DFT results

rev-vdW-DF2 run on In₂GaSe₄, 2D slab, bilayer, 0° twist, Se atop Se finished: average DOS within approximately ±0.2 eV of the Fermi level = 0.440 states/eV per atom
LDA run on B₂CTe, 2D slab, bilayer, one layer rotated by 180°, B directly above Te finished: average DOS within approximately ±0.2 eV of the Fermi level = 0.334 states/eV per atom
PBE+D3(BJ) run on titanium diselenide (TiSe₂), 2D slab, bilayer, one layer rotated by 180°, Se directly above Ti finished: average DOS within approximately ±0.2 eV of the Fermi level = 0.303 states/eV per atom, interlayer binding energy of the bilayer = 0.487 J/m²
LDA run on NbNI, sheet, two layers, turned 180°, I over N finished: average DOS within approximately ±0.2 eV of the Fermi level = 0.553 states/eV per atom
PBE+D3(BJ) run on niobium disulfide (NbS₂), 2D slab, double layer, 180° relative rotation, S facing a hollow of the other layer finished: average DOS within approximately ±0.2 eV of the Fermi level = 0.830 states/eV per atom, interlayer binding energy of the bilayer = 0.567 J/m²
r2SCAN+D3(BJ) run on tin ditelluride (SnTe₂), 2D slab, double layer, interlayer rotation 180°, Te–Te eclipsed across the interface (remark: doubtful) finished: average DOS within approximately ±0.2 eV of the Fermi level = 0.359 states/eV per atom
PBE+D3(BJ) run on niobium diselenide (NbSe₂), 2D slab finished: average DOS within approximately ±0.2 eV of the Fermi level = 0.887 states/eV per atom
LDA run on NbOS, sheet, two layers, turned 180°, O over S finished: average DOS within approximately ±0.2 eV of the Fermi level = 1.185 states/eV per atom
LDA run on TaS2, sheet finished: average DOS within approximately ±0.2 eV of the Fermi level = 0.751 states/eV per atom
LDA run on TaSe2, sheet, two layers, turned 180°, Se over a hollow finished: average DOS within approximately ±0.2 eV of the Fermi level = 0.792 states/eV per atom
PBE+D3(BJ) run on CuAl₂S₄, 2D slab finished: average DOS within approximately ±0.2 eV of the Fermi level = 0.354 states/eV per atom
LDA run on gallium antimonide (GaSb), 2D slab finished: average DOS within approximately ±0.2 eV of the Fermi level = 0.401 states/eV per atom